Computed values

## amorphous InGaZnO4 of low density (5.24 g/cm³), Zn atom (bonded to 4 O; 2.37 Å from the defect) at interstitial H (charge -1; as H on metal; nearest metals Ga at 1.6 Å, Zn at 2.4 Å, Zn at 2.4 Å, Zn at 2.8 Å and In at 3.0 Å)
r2SCAN results
remark: such values missed their lab check; a learned potential made the glass; usually not the lowest form at this charge
⁶⁷Zn quadrupole coupling C_Q (eQV_zz/h): -24.3 MHz
electric-field-gradient (EFG) asymmetry η: 0.41